Relaxed structures from a DFT study of these cases:
- an O vacancy with 2 N in place of 2 O beside it near the interface of amorphous ZrO2 on amorphous Al2O3
- an O vacancy near the interface of amorphous ZrO2 on amorphous Al2O3

They can include metastable forms and reference structures, such as a clean host or a free molecule. Learned potentials proposed many of the starting structures, and made any amorphous part.

A periodic cell (Al52N2O155Zr40, charge -2), relaxed in r2SCAN:
249
Lattice="11 0 0 0 11 0 0 0 23.5601" pbc="T T T"
O 0.713 4.495 0.14
Al 3.287 7.133 0.088
Zr 0.035 6.543 0.181
Zr 1.121 9.465 0.336
Zr 4.637 2.224 0.402
O 9.591 3.097 0.515
O 3.742 5.402 0.541
O 7.103 7.248 0.487
O 2.339 0.141 0.563
Zr 8.13 1.769 0.802
O 8.849 10.878 0.947
O 10.089 8.26 1.039
Zr 8.033 8.929 1.052
Zr 4.509 9.977 1.067
O 1.691 7.552 1.257
O 4.409 7.769 1.408
O 0.855 1.933 1.64
O 7.423 4.967 1.579
O 6.377 9.897 1.775
Zr 5.357 5.776 1.873
O 4.372 1.032 1.974
O 5.002 3.626 1.985
O 10.217 5.822 2.085
Zr 0.018 3.801 2.169
O 0.748 9.829 2.346
O 7.005 1.503 2.529
O 3.327 9.841 2.71
Zr 2.069 0.576 2.752
Zr 10.625 8.104 3.041
O 1.631 4.33 3.059
O 8.513 9.01 3.095
O 6.657 6.722 3.327
Zr 2.974 7.9 3.269
Zr 8.28 5.321 3.393
O 3.941 6.106 3.355
Zr 5.212 2.325 3.554
O 9.507 3.603 3.587
Zr 7.362 10.744 3.651
O 1.216 7.112 3.887
O 9.109 0.756 4.124
O 3.317 1.529 4.098
O 6.923 3.853 4.166
O 9.372 6.945 4.319
O 0.965 0.741 4.442
O 5.971 9.472 4.452
Zr 2.707 4.937 4.638
O 4.41 3.804 4.694
Zr 7.465 7.899 4.889
O 10.823 8.986 4.945
Zr 8.371 2.494 5.012
O 6.544 1.328 5.05
O 3.384 8.356 5.183
Zr 10.376 10.858 5.525
O 1.797 3.357 5.623
O 7.505 5.907 5.584
O 8.336 9.796 5.56
Zr 2.34 1.384 5.968
Zr 5.822 4.68 5.973
Zr 10.865 7.14 6.015
O 1.583 5.882 6.109
Zr 4.747 9.424 6.186
O 4.15 0.405 6.313
O 9.999 1.924 6.302
O 10.187 5.142 6.271
O 4.144 5.866 6.294
O 6.483 8.256 6.639
O 7.729 3.473 6.681
O 1.25 10.87 6.748
O 4.907 3.259 7.236
Zr 0.731 4.106 7.222
O 9.211 7.387 7.277
O 1.039 8.07 7.422
Zr 8.498 5.317 7.497
Zr 5.702 1.386 7.607
Zr 2.869 6.868 7.591
Zr 7.798 9.647 7.578
O 9.88 10.428 7.58
O 7.735 0.787 7.742
O 1.637 2.312 7.906
O 6.439 5.361 7.909
O 5.807 10.271 7.936
O 3.72 8.731 7.954
Zr 9.509 1.616 8.307
O 10.012 3.72 8.44
Zr 0.738 9.85 8.442
O 1.493 5.441 8.505
O 4.049 0.964 8.929
Zr 5.144 4.342 9.088
O 3.936 6.04 9.184
O 6.221 2.485 9.26
O 10.982 0.764 9.524
O 8.655 5.659 9.528
O 8.193 9.115 9.464
Zr 4.31 9.944 9.604
Zr 2.325 1.829 9.79
O 3.333 3.612 9.776
O 2.191 10.437 9.773
O 10.927 8.882 10.05
O 8.966 2.201 10.201
O 2.002 7.478 10.227
Zr 9.415 7.516 10.168
Zr 2.292 5.521 10.427
O 5.685 8.426 10.381
O 0.964 3.822 10.647
Zr 9.681 4.137 10.624
O 5.88 10.988 10.616
Zr 5.676 1.918 11.125
O 5.67 4.139 11.098
O 10.629 6.042 11.191
Zr 7.334 9.623 11.313
Zr 10.238 0.937 11.493
O 3.768 1.615 11.5
Zr 1.499 8.972 11.535
O 3.564 9.29 11.528
O 1.354 1.484 11.739
N 8.662 8.056 11.875
O 8.262 0.337 12.001
Zr 4.854 7.776 12.028
O 8.297 4.445 12.133
O 3.387 6.201 12.179
O 10.303 2.835 12.308
Al 1.015 3.266 12.347
Al 6.606 5.043 12.255
O 10.981 10.188 12.321
Al 2.769 1.218 12.928
Al 10.799 6.3 12.931
O 6.498 2.073 12.969
O 1.125 7.515 13.096
N 6.337 8.89 13.065
O 0.904 4.886 13.242
Al 7.585 7.279 13.16
O 2.106 10.511 13.487
Al 8.118 1.313 13.561
O 2.274 2.891 13.588
O 9.206 6.203 13.808
Al 2.655 6.602 13.785
O 4.26 0.628 13.87
O 9.847 0.782 13.875
O 6.648 4.602 14.027
Al 8.431 4.524 14.117
O 3.615 8.187 14.088
Al 0.332 10.697 14.092
Al 5.641 1.512 14.417
O 8.643 2.808 14.49
Al 3.575 10.039 14.472
O 4.426 5.875 14.635
O 7.016 0.392 14.719
Al 6.753 9.61 14.779
Al 1.572 4.099 14.868
O 6.779 7.285 14.995
O 0.849 1.217 15.136
Al 10.238 2.139 15.101
Al 4.909 7.513 15.242
Al 5.437 4.607 15.28
O 2.006 5.852 15.309
O 10.804 9.654 15.431
O 10.85 3.858 15.47
O 5.237 2.808 15.568
O 5.129 9.465 15.558
O 8.203 9.17 15.751
O 8.424 5.196 16.009
O 3.038 10.792 15.996
Al 8.201 7.305 16.119
O 2.406 3.198 16.205
Al 2.184 1.34 16.257
O 9.964 7.095 16.448
O 9.611 1.213 16.49
Al 9.287 10.408 16.518
Al 10.236 5.19 16.616
Al 0.033 8.476 16.734
O 4.262 7.317 16.886
Al 2.279 6.268 17.04
O 5.83 4.875 17.061
Al 4.327 10.296 17.203
Al 5.482 2.403 17.339
O 1.606 7.931 17.37
O 5.267 0.733 17.465
Al 7.616 4.632 17.497
O 7.229 2.832 17.551
O 0.715 5.504 17.55
Al 8.49 1.632 17.74
O 7.323 7.185 17.69
O 10.292 9.712 17.85
O 7.975 10.96 17.776
O 2.452 1.544 17.966
Al 2.51 3.385 17.995
Al 5.577 7.616 18.021
O 9.593 4.346 18.117
O 3.169 5.168 18.133
O 5.496 9.332 18.251
O 2.949 10.07 18.416
O 4.386 3.147 18.6
Al 4.888 4.961 18.649
Al 2.098 8.668 18.906
Al 6.875 10.215 18.889
O 1.132 3.539 19.154
Al 0.117 5.046 19.224
O 7.601 5.114 19.219
O 9.14 2.019 19.3
O 5.279 6.569 19.369
Al 8.004 6.947 19.437
Al 2.642 0.498 19.469
Al 10.62 10.375 19.492
Al 8.794 3.815 19.746
O 9.733 6.821 19.659
O 7.688 8.842 19.675
O 0.817 0.621 19.756
O 0.639 8.978 19.857
O 6.665 0.411 20.241
O 1.107 6.223 20.184
O 3.022 7.913 20.173
Al 0.945 2.296 20.397
O 2.705 1.992 20.491
O 5.314 4.423 20.455
Al 3.945 3.197 20.589
Al 10.988 7.535 20.621
Al 8.242 1.252 20.681
O 10.213 4.216 20.742
O 9.42 10.79 20.685
O 3.714 10.628 20.772
O 7.753 3.026 20.949
Al 2.681 6.297 21.009
O 7.248 6.945 21.139
Al 5.702 6.072 21.175
O 2.962 4.514 21.347
Al 5.261 0.264 21.429
Al 7.245 8.682 21.375
Al 3.95 8.867 21.383
O 5.038 2.205 21.596
O 5.652 9.348 21.648
Al 6.358 3.45 21.831
O 4.312 6.943 21.934
O 0.424 2.421 22.104
O 0.078 8.043 22.317
O 8.361 1.11 22.434
Al 9.406 10.7 22.547
Al 10.321 3.849 22.557
O 6.378 5.065 22.578
O 8.368 9.246 22.567
O 1.949 6.336 22.664
O 9.401 5.498 22.932
O 3.115 8.919 23.038
O 0.107 10.967 23.001
Al 2.477 4.536 23.119
O 5.112 0.318 23.212
O 2.756 2.765 23.429
Al 1.259 1.508 23.47
O 6.569 2.715 23.495
Al 7.736 5.7 23.516

A periodic cell (Al52N2O155Zr40), relaxed in r2SCAN:
249
Lattice="11 0 0 0 11 0 0 0 23.5601" pbc="T T T"
O 0.701 4.502 0.147
Al 3.267 7.141 0.113
Zr 0.017 6.551 0.175
Zr 4.62 2.231 0.415
Zr 1.112 9.471 0.351
O 9.588 3.092 0.524
O 7.086 7.267 0.464
O 2.334 0.143 0.581
O 3.728 5.41 0.555
Zr 8.128 1.769 0.827
O 10.089 8.262 1.049
O 8.842 10.88 0.971
Zr 8.035 8.929 1.072
Zr 4.506 9.983 1.085
O 1.675 7.553 1.28
O 4.4 7.777 1.424
O 7.418 4.985 1.569
O 0.848 1.929 1.651
O 6.378 9.905 1.788
Zr 5.355 5.776 1.869
O 4.372 1.036 1.986
O 4.997 3.627 1.992
O 10.214 5.827 2.096
Zr 0.02 3.795 2.165
O 0.751 9.827 2.365
O 7.017 1.509 2.577
O 3.333 9.845 2.737
Zr 2.065 0.572 2.764
Zr 10.649 8.077 3.046
O 1.64 4.308 3.059
O 8.512 9.002 3.112
O 6.662 6.72 3.333
Zr 2.987 7.902 3.286
Zr 8.296 5.324 3.379
O 3.948 6.108 3.358
Zr 5.212 2.324 3.558
O 9.51 3.598 3.582
Zr 7.368 10.732 3.654
O 1.24 7.087 3.911
O 9.111 0.739 4.127
O 3.328 1.507 4.122
O 6.932 3.85 4.165
O 9.392 6.945 4.333
O 0.965 0.743 4.455
O 5.97 9.473 4.455
Zr 2.712 4.931 4.617
O 4.412 3.802 4.686
Zr 7.476 7.889 4.882
Zr 8.389 2.482 4.998
O 10.848 8.968 4.954
O 6.532 1.333 5.114
O 3.397 8.34 5.221
Zr 10.383 10.84 5.519
O 7.553 5.896 5.575
O 8.344 9.778 5.575
O 1.81 3.366 5.656
Zr 5.848 4.688 5.939
Zr 2.336 1.391 5.97
Zr 10.899 7.139 6.03
O 1.626 5.876 6.132
O 4.192 5.88 6.248
Zr 4.769 9.446 6.173
O 10 1.884 6.298
O 10.246 5.128 6.284
O 4.142 0.428 6.381
O 6.494 8.257 6.643
O 7.755 3.448 6.683
O 1.259 10.873 6.768
O 4.938 3.287 7.217
Zr 0.797 4.136 7.266
O 9.265 7.363 7.339
O 1.083 8.076 7.428
Zr 5.765 1.417 7.506
Zr 8.54 5.284 7.469
Zr 2.937 6.888 7.514
Zr 7.812 9.624 7.587
O 9.892 10.387 7.577
O 7.761 0.76 7.728
O 6.491 5.395 7.876
O 3.737 8.747 7.928
O 5.818 10.29 7.945
O 1.679 2.319 7.951
Zr 9.524 1.584 8.294
O 10.091 3.669 8.428
Zr 0.741 9.848 8.44
O 1.481 5.559 8.57
O 4.176 1.039 9.06
Zr 5.224 4.384 9.058
O 3.955 6.034 9.118
O 6.292 2.501 9.191
O 10.935 0.678 9.542
O 8.749 5.595 9.498
O 8.262 9.093 9.487
Zr 4.303 9.954 9.547
O 2.224 10.481 9.742
Zr 2.331 1.844 9.838
O 3.401 3.648 9.813
Zr 9.474 7.438 10.094
O 0.109 8.725 10.081
O 8.977 2.204 10.194
O 5.573 8.362 10.34
Zr 2.387 5.469 10.415
O 1.044 3.754 10.644
Zr 9.806 4.101 10.572
O 2.543 7.609 10.582
O 5.891 10.879 10.662
Zr 5.571 1.79 10.908
O 5.776 4.256 11.014
O 10.783 6.036 11.12
Zr 7.288 9.446 11.306
Zr 10.169 0.891 11.488
O 3.713 1.671 11.541
Zr 1.522 9.087 11.619
O 1.32 1.416 11.739
O 3.628 9.581 11.682
N 8.524 7.752 11.78
Zr 4.487 7.817 11.88
O 8.226 0.175 11.989
O 8.513 4.507 12.137
O 10.31 2.782 12.285
Al 6.861 4.047 12.305
O 3.409 5.998 12.259
Al 1.007 3.222 12.358
O 10.871 10.13 12.352
O 6.683 2.298 12.599
Al 2.734 1.221 12.947
Al 10.854 6.3 12.876
O 1.158 7.511 13.094
N 6.317 8.626 13.058
O 0.866 4.849 13.242
Al 7.702 7.227 13.329
Al 8.014 1.341 13.459
O 2.004 10.503 13.474
O 2.217 2.854 13.616
Al 2.662 6.542 13.815
O 4.175 0.648 13.926
O 9.744 0.796 13.859
O 6.79 4.915 13.859
O 9.297 6.271 13.855
O 3.549 8.183 14.054
Al 0.228 10.705 14.097
Al 8.589 4.605 14.199
O 8.549 2.844 14.444
Al 3.469 10.013 14.424
O 6.895 0.408 14.526
O 4.449 5.948 14.647
Al 6.718 9.616 14.654
Al 1.52 4.065 14.871
Al 5.409 1.281 14.964
O 0.755 1.211 15.137
Al 10.142 2.147 15.067
O 6.821 7.221 15.067
Al 5.58 4.769 15.186
Al 4.916 7.584 15.203
O 1.999 5.803 15.319
O 5.354 3.007 15.383
O 10.757 3.885 15.433
O 10.729 9.664 15.445
O 5.103 9.516 15.46
O 8.132 9.239 15.714
O 8.415 5.18 16.018
O 2.898 10.695 15.974
O 2.334 3.15 16.21
Al 8.177 7.424 16.214
Al 2.093 1.291 16.265
O 9.538 1.24 16.473
O 9.919 7.135 16.503
Al 9.249 10.44 16.511
Al 10.2 5.211 16.638
O 5.138 0.943 16.756
Al 0.01 8.509 16.762
O 4.322 7.438 16.876
Al 2.213 6.254 17.042
O 5.845 4.848 17.053
Al 4.29 10.333 17.107
Al 5.471 2.653 17.197
O 1.595 7.942 17.361
Al 7.643 4.62 17.524
O 7.214 2.833 17.554
O 0.671 5.514 17.558
O 7.311 7.264 17.749
Al 8.472 1.649 17.767
O 7.922 10.989 17.78
O 10.247 9.752 17.859
O 2.474 1.504 17.959
Al 2.515 3.356 17.99
O 9.559 4.342 18.121
O 3.162 5.183 18.097
Al 5.577 7.746 18.052
O 5.543 9.516 18.182
O 3.006 10.082 18.418
O 4.384 3.152 18.54
Al 4.874 5.024 18.637
Al 2.119 8.682 18.893
Al 6.957 10.202 18.976
O 1.128 3.539 19.134
Al 0.117 5.05 19.245
O 7.589 5.127 19.232
O 9.124 2.036 19.32
O 5.275 6.635 19.362
Al 2.631 0.497 19.492
Al 7.993 6.94 19.481
Al 10.615 10.391 19.506
O 9.727 6.819 19.674
O 7.679 8.821 19.747
O 0.813 0.634 19.765
Al 8.789 3.832 19.774
O 0.64 8.989 19.825
O 6.647 0.449 20.24
O 1.111 6.237 20.177
O 3.016 7.934 20.181
Al 0.942 2.316 20.404
O 5.282 4.453 20.414
O 2.708 2.018 20.468
Al 3.935 3.228 20.609
Al 10.992 7.552 20.615
Al 8.235 1.276 20.709
O 10.226 4.219 20.744
O 9.399 10.8 20.684
O 3.697 10.644 20.793
O 7.758 3.052 20.984
Al 2.67 6.317 21.029
Al 5.671 6.076 21.182
O 7.237 6.918 21.178
Al 5.248 0.276 21.446
O 2.946 4.531 21.361
Al 7.224 8.648 21.45
Al 3.932 8.877 21.408
O 5.03 2.23 21.604
O 5.641 9.359 21.647
Al 6.356 3.446 21.867
O 4.294 6.956 21.944
O 0.419 2.425 22.108
O 0.071 8.056 22.311
O 8.349 1.109 22.453
Al 10.315 3.85 22.569
O 6.33 5.061 22.59
O 8.371 9.25 22.589
Al 9.401 10.703 22.559
O 1.932 6.348 22.678
O 9.385 5.496 22.931
O 0.101 10.972 23.007
Al 2.464 4.544 23.134
O 3.103 8.925 23.057
O 5.099 0.326 23.221
O 2.743 2.769 23.433
Al 1.25 1.508 23.479
O 6.563 2.707 23.519
Al 7.714 5.714 23.497

A periodic cell (Al52N2O155Zr40), relaxed in r2SCAN:
249
Lattice="11 0 0 0 11 0 0 0 23.5601" pbc="T T T"
Al 7.693 5.71 -0.001
O 0.681 4.51 0.12
Zr 10.991 6.553 0.129
Al 3.252 7.133 0.067
Zr 4.588 2.273 0.444
Zr 1.075 9.454 0.377
O 9.585 3.086 0.508
O 3.689 5.398 0.528
O 7.065 7.261 0.531
O 2.271 0.141 0.589
Zr 8.102 1.786 0.862
O 10.06 8.274 1.032
Zr 4.436 9.997 1.041
Zr 8.015 8.926 1.085
O 1.642 7.52 1.241
O 4.335 7.764 1.409
O 8.579 10.929 1.414
O 7.378 4.962 1.615
O 0.815 1.936 1.669
O 6.271 9.825 1.765
Zr 5.273 5.789 1.899
O 4.321 1.071 2
O 4.945 3.663 2.031
O 10.23 5.865 2.079
Zr 10.953 3.814 2.156
O 0.75 9.714 2.41
O 6.928 1.593 2.618
O 3.3 9.864 2.699
Zr 2.015 0.571 2.786
Zr 10.553 7.966 3.04
O 1.552 4.28 3.112
O 8.443 8.886 3.139
Zr 2.859 7.913 3.195
O 3.831 6.122 3.357
O 6.547 6.635 3.409
O 9.416 3.526 3.543
Zr 8.15 5.232 3.466
Zr 7.306 10.73 3.492
Zr 5.129 2.374 3.611
O 1.155 6.962 3.918
O 3.218 1.598 4.107
O 9.015 0.593 4.212
O 6.849 3.803 4.258
O 9.301 6.841 4.372
O 0.922 0.651 4.494
O 5.987 9.449 4.464
Zr 2.579 5.001 4.639
O 4.322 3.905 4.72
Zr 7.392 7.86 4.912
Zr 8.31 2.379 5.007
O 10.823 8.857 4.97
O 6.46 1.283 5.118
O 3.291 8.372 5.076
Zr 10.325 10.715 5.586
O 1.776 3.364 5.67
O 7.434 5.819 5.691
O 8.365 9.565 5.74
Zr 2.285 1.344 5.977
Zr 10.825 7.032 5.99
Zr 5.671 4.721 6.077
Zr 4.659 9.341 6.122
O 4.099 0.319 6.183
O 10.167 5.042 6.236
O 9.959 1.776 6.292
O 1.568 5.934 6.253
O 4.102 5.919 6.529
O 7.706 3.248 6.745
O 6.387 8.153 6.66
O 1.236 10.764 6.782
O 4.826 3.142 7.224
Zr 0.695 4.039 7.257
Zr 5.706 1.266 7.407
O 9.19 7.21 7.37
Zr 8.436 5.083 7.487
Zr 7.729 9.465 7.668
O 9.861 10.28 7.657
O 7.713 0.59 7.771
O 0.637 7.902 7.783
O 1.549 2.231 7.919
Zr 2.767 6.845 7.866
O 3.428 8.778 7.886
O 5.729 10.214 7.851
O 6.406 5.115 8.056
Zr 9.446 1.515 8.278
O 9.968 3.618 8.363
Zr 0.753 9.908 8.521
O 1.357 5.389 8.62
O 3.93 0.873 8.723
Zr 5.077 4.019 9.142
O 6.118 2.165 9.255
O 8.812 5.616 9.445
O 3.984 5.862 9.392
Zr 10.001 7.343 9.356
Zr 4.27 9.95 9.543
O 10.865 0.655 9.566
O 8.402 8.662 9.569
O 5.519 8.302 9.703
Zr 2.36 1.718 9.765
O 3.167 3.574 9.912
O 2.187 10.416 9.921
O 8.872 2.235 10.109
O 2.212 7.381 10.131
O 0.031 8.851 10.201
O 0.726 3.755 10.617
Zr 9.635 4.058 10.593
Zr 2.054 5.351 10.565
O 5.973 10.613 10.651
O 5.751 3.88 11.049
O 10.712 6.167 11.036
Zr 4.562 7.117 11.029
Zr 6.034 1.561 11.176
Zr 7.038 8.907 11.155
O 3.994 1.378 11.361
Zr 10.026 0.848 11.536
O 3.73 9 11.464
Zr 1.599 9.028 11.61
O 1.45 1.503 11.659
N 6.375 6.948 11.905
O 7.997 0.81 11.959
O 8.365 4.382 12.184
O 3.235 5.954 12.22
O 10.251 2.682 12.298
Al 0.942 3.151 12.311
O 10.972 10.212 12.355
Al 6.647 4.209 12.461
Al 2.903 1.287 12.799
Al 10.84 6.335 12.811
O 1.176 7.513 13.015
O 6.402 2.46 13.117
O 0.738 4.815 13.116
N 7.574 9.055 13.085
O 2.175 10.554 13.322
Al 7.449 7.21 13.382
O 2.307 2.949 13.476
Al 8.08 1.528 13.604
O 9.194 6.372 13.622
Al 2.806 6.693 13.818
O 4.28 0.765 13.887
O 9.764 0.8 13.907
O 6.791 4.999 14.031
Al 0.343 10.779 14.065
Al 8.579 4.691 14.18
O 3.501 8.3 14.22
Al 3.601 10.102 14.373
O 8.674 2.957 14.532
O 7.058 0.576 14.705
Al 5.572 1.577 14.738
O 4.448 6.067 14.679
Al 7.042 9.785 14.677
Al 1.589 4.125 14.771
O 0.874 1.291 15.041
Al 10.254 2.209 15.086
O 6.782 7.368 15.09
O 1.997 5.864 15.223
Al 4.919 7.738 15.233
Al 5.558 4.913 15.315
O 5.289 9.601 15.292
O 10.867 3.946 15.431
O 10.857 9.759 15.425
O 5.301 3.169 15.512
O 8.242 9.314 15.923
O 3.003 10.76 15.913
O 8.495 5.3 16
O 2.406 3.222 16.133
Al 2.227 1.363 16.179
Al 8.239 7.507 16.209
O 10.011 7.188 16.407
O 9.701 1.345 16.54
Al 10.273 5.271 16.604
Al 9.37 10.544 16.555
O 5.223 0.996 16.714
Al 0.094 8.561 16.691
O 4.389 7.603 16.914
Al 2.244 6.298 16.967
Al 4.419 10.406 17.025
O 5.938 5.058 17.104
Al 5.524 2.63 17.225
O 1.659 7.982 17.322
O 7.268 2.945 17.548
Al 7.709 4.749 17.537
O 0.734 5.557 17.534
Al 8.563 1.786 17.776
O 7.411 7.296 17.769
O 10.363 9.78 17.835
O 8.064 0.118 17.855
O 2.533 1.574 17.896
Al 2.567 3.423 17.92
O 3.231 5.249 18.019
O 9.608 4.43 18.118
Al 5.679 7.827 18.06
O 5.662 9.605 18.132
O 3.103 10.14 18.362
O 4.438 3.225 18.54
Al 4.93 5.111 18.627
Al 2.222 8.731 18.834
Al 7.041 10.296 18.97
O 1.194 3.584 19.105
Al 0.181 5.082 19.211
O 7.65 5.186 19.285
Al 2.697 0.549 19.421
O 9.137 2.153 19.371
O 5.345 6.716 19.378
Al 10.718 10.431 19.44
Al 8.031 7.007 19.517
O 0.876 0.693 19.717
O 9.76 6.933 19.687
Al 8.832 3.92 19.821
O 7.675 8.886 19.778
O 0.752 9.053 19.816
O 1.158 6.29 20.125
O 3.076 7.965 20.15
O 6.697 0.504 20.281
O 2.772 2.05 20.432
Al 1.014 2.359 20.381
O 5.332 4.514 20.41
Al 3.993 3.271 20.55
Al 0.066 7.618 20.579
O 9.456 10.846 20.583
Al 8.267 1.355 20.749
O 10.298 4.303 20.745
O 3.73 10.678 20.765
Al 2.703 6.344 20.992
O 7.867 3.127 21.126
Al 5.703 6.126 21.194
O 7.264 6.977 21.225
O 2.971 4.551 21.323
Al 3.937 8.924 21.396
Al 5.255 0.334 21.452
Al 7.217 8.706 21.472
O 5.07 2.279 21.577
O 5.639 9.405 21.714
Al 6.377 3.487 21.895
O 4.298 6.979 21.948
O 0.412 2.411 22.077
O 0.07 8.112 22.293
Al 9.483 10.657 22.342
O 8.408 1.03 22.508
Al 10.301 3.851 22.549
O 6.32 5.095 22.618
O 1.913 6.355 22.625
O 8.383 9.313 22.62
O 9.349 5.494 22.949
O 3.069 8.938 23.039
Al 2.441 4.546 23.084
O 0.017 10.976 23.096
O 5.043 0.387 23.224
O 2.71 2.772 23.418
Al 1.218 1.528 23.496
O 6.545 2.712 23.54

A periodic cell (Al52N2O155Zr40), relaxed in r2SCAN:
249
Lattice="11 0 0 0 11 0 0 0 23.5601" pbc="T T T"
Al 3.276 7.103 0.04
O 0.717 4.48 0.1
Zr 0.039 6.521 0.109
Zr 1.127 9.433 0.346
Zr 4.617 2.286 0.441
O 9.63 3.071 0.5
O 3.716 5.373 0.512
O 7.12 7.235 0.516
O 2.34 0.128 0.557
Zr 8.133 1.813 0.841
Zr 4.481 9.976 0.96
O 10.113 8.214 1.079
Zr 8.093 8.853 1.131
O 1.683 7.524 1.196
O 4.4 7.735 1.357
O 8.566 10.939 1.479
O 7.48 4.938 1.569
O 0.848 1.879 1.65
O 6.298 9.759 1.726
Zr 5.375 5.744 1.822
O 4.407 1.079 1.999
O 5.019 3.665 2.009
Zr 0.004 3.758 2.144
O 10.317 5.795 2.079
O 0.811 9.744 2.367
Zr 2.061 0.526 2.749
O 7.055 1.694 2.695
O 3.391 9.859 2.65
O 1.652 4.218 3.012
Zr 10.808 7.866 3.04
Zr 3.114 7.895 3.183
O 8.464 8.948 3.195
O 6.678 6.656 3.33
Zr 7.344 10.768 3.337
Zr 8.26 5.259 3.417
O 4.035 6.086 3.356
Zr 5.138 2.377 3.627
O 9.459 3.482 3.554
O 1.471 6.892 3.71
O 3.263 1.503 4.122
O 6.902 3.905 4.268
O 9.427 6.849 4.302
O 8.86 0.445 4.545
O 0.92 0.674 4.458
Zr 2.568 5.056 4.556
O 6.164 9.617 4.554
O 4.304 3.859 4.696
Zr 7.439 7.906 4.869
O 0.086 8.825 4.868
Zr 8.297 2.406 5.056
O 3.487 8.414 5.096
O 6.334 1.492 5.232
Zr 10.492 10.631 5.538
O 1.751 3.403 5.588
O 7.483 5.95 5.7
Zr 2.287 1.411 5.966
Zr 5.684 4.782 5.952
O 8.86 8.919 6.005
O 1.35 5.964 6.079
Zr 10.518 7.198 6.205
Zr 4.75 9.452 6.208
O 10.051 1.99 6.271
O 10.003 5.139 6.283
O 3.966 5.907 6.287
O 4.109 0.443 6.367
O 6.442 8.304 6.676
O 7.639 3.33 6.768
O 1.261 10.842 6.799
Zr 0.617 4.098 7.102
O 4.858 3.292 7.246
Zr 5.711 1.446 7.446
Zr 2.665 6.915 7.533
O 0.878 8.105 7.481
O 7.734 0.74 7.649
Zr 8.35 5.106 7.552
O 9.896 10.456 7.602
Zr 7.799 9.6 7.698
O 1.637 2.352 7.908
O 6.311 5.373 7.878
O 9.284 7.084 7.902
O 3.638 8.748 7.928
O 5.793 10.34 7.96
Zr 9.536 1.524 8.21
O 9.969 3.663 8.406
O 1.375 5.405 8.484
Zr 0.734 9.888 8.546
O 4.116 1.075 8.943
Zr 5.029 4.336 9.088
O 3.793 6.078 9.12
O 10.997 0.711 9.53
Zr 4.306 10.051 9.536
O 6.169 2.712 9.553
O 8.427 5.36 9.629
O 8.36 9.181 9.565
Zr 2.295 1.81 9.8
O 2.229 10.507 9.781
O 3.25 3.716 9.949
Zr 9.455 7.391 9.977
O 8.915 2.036 10.099
O 5.706 8.42 10.107
O 2.175 7.436 10.243
O 10.982 8.765 10.15
Zr 1.96 5.355 10.433
Zr 9.726 3.848 10.508
O 0.859 3.585 10.57
O 5.699 5.46 10.749
Zr 4.303 7.173 10.798
O 5.827 10.821 10.76
O 10.735 5.971 11.026
Al 7.382 5.601 11.08
Zr 5.739 1.698 11.235
O 3.622 9.094 11.403
Zr 7.166 9.343 11.388
Zr 10.13 0.756 11.498
O 3.782 1.615 11.475
N 8.048 7.251 11.522
O 1.344 1.384 11.731
Zr 1.557 8.954 11.652
O 8.274 4.307 11.886
O 8.164 0.255 11.978
O 3.251 6.006 12.141
O 10.223 2.688 12.217
Al 0.95 3.087 12.343
O 10.925 10.085 12.381
Al 10.888 6.194 12.839
Al 2.806 1.212 12.919
O 6.446 2.092 13.039
O 1.151 7.447 13.002
O 0.832 4.728 13.104
N 6.847 8.805 13.284
O 2.106 10.505 13.406
Al 8.06 1.309 13.541
Al 7.551 7.082 13.452
O 2.238 2.826 13.566
Al 8.424 4.483 13.675
O 6.871 5.326 13.703
O 9.322 6.116 13.69
O 9.815 0.803 13.841
Al 2.86 6.621 13.805
O 4.269 0.669 13.891
Al 0.314 10.731 14.11
O 3.476 8.27 14.244
O 8.617 2.89 14.373
Al 3.548 10.057 14.452
O 4.459 6.043 14.618
Al 5.604 1.54 14.694
O 7.084 0.453 14.779
Al 1.576 4.069 14.823
Al 6.854 9.698 14.866
O 0.807 1.232 15.134
Al 10.191 2.184 15.084
Al 5.786 5.037 15.126
O 2.014 5.816 15.212
O 5.514 3.24 15.32
O 6.682 7.183 15.299
Al 4.865 7.679 15.3
O 10.757 9.691 15.415
O 10.848 3.868 15.45
O 5.165 9.566 15.518
O 8.176 9.178 15.934
O 2.947 10.766 15.957
O 8.383 5.34 16.146
Al 2.178 1.348 16.232
O 2.436 3.187 16.161
Al 8.172 7.33 16.325
O 9.971 7.148 16.446
O 9.555 1.277 16.477
O 5.158 1.113 16.64
Al 10.197 5.223 16.579
Al 9.273 10.462 16.552
Al 0.038 8.518 16.703
Al 2.239 6.276 16.965
O 4.301 7.46 16.973
Al 5.515 2.8 17.097
O 5.873 4.919 17.117
Al 4.391 10.488 17.059
O 1.619 7.961 17.313
O 0.707 5.515 17.484
O 7.251 2.904 17.581
Al 7.659 4.688 17.605
Al 8.493 1.706 17.781
O 10.324 9.765 17.832
O 7.998 0.034 17.864
O 2.509 1.55 17.94
Al 2.568 3.398 17.946
O 7.329 7.305 17.887
O 3.171 5.226 18.074
Al 5.594 7.806 18.104
O 9.628 4.372 18.157
O 5.594 9.596 18.194
O 3.077 10.13 18.38
O 4.41 3.209 18.542
Al 4.878 5.086 18.627
Al 2.202 8.708 18.815
Al 7.005 10.239 19.023
O 1.197 3.551 19.11
Al 0.181 5.038 19.166
O 7.663 5.153 19.334
O 9.12 2.081 19.36
O 5.293 6.667 19.419
Al 10.704 10.407 19.433
Al 2.677 0.523 19.452
Al 8.006 6.985 19.57
O 0.858 0.665 19.743
O 9.729 6.935 19.719
Al 8.857 3.865 19.817
O 0.739 9.03 19.804
O 7.646 8.864 19.868
O 1.139 6.262 20.103
O 3.063 7.949 20.139
O 6.7 0.471 20.318
Al 1.005 2.34 20.385
O 5.364 4.459 20.426
O 2.762 2.015 20.469
Al 3.999 3.229 20.527
Al 0.059 7.596 20.572
O 9.452 10.8 20.593
O 10.325 4.239 20.741
Al 8.275 1.313 20.764
O 3.749 10.65 20.774
Al 2.696 6.315 20.951
O 7.893 3.089 21.14
Al 5.688 6.084 21.201
O 2.99 4.53 21.296
O 7.251 6.936 21.284
Al 3.947 8.893 21.38
Al 5.261 0.325 21.461
O 5.071 2.253 21.579
Al 7.21 8.669 21.556
O 5.631 9.376 21.795
Al 6.379 3.473 21.858
O 4.296 6.959 21.938
O 0.43 2.375 22.086
O 0.085 8.095 22.292
Al 9.514 10.618 22.341
O 8.447 0.996 22.529
Al 10.341 3.825 22.534
O 6.306 5.063 22.649
O 1.931 6.327 22.6
O 8.407 9.289 22.677
O 9.396 5.476 22.92
O 3.089 8.918 23.019
Al 2.47 4.523 23.062
O 0.045 10.947 23.096
O 5.104 0.404 23.23
O 2.736 2.755 23.412
Al 1.261 1.501 23.475
O 6.578 2.696 23.522
Al 7.737 5.692 23.495
